Calculated properties

* fluorinated monoclinic HfO2(-111), with 18.3 F per nm², surface F atom (bonded to Hf, and to Al of the adsorbate; 0.4 Å below the adsorbate-free surface's top heavy atom) beside reacted AlHMe2 (split into CH3Al (on F) and CH4 (with no bond to the surface)), coverage 0.76 per nm²: r2SCAN+rVV10 (remark: the surface is metastable, as it has a lower form; other products may be lower) r(F-Hf) 2.24 Å, fluorine–aluminum bond distance to the adsorbate 1.73 Å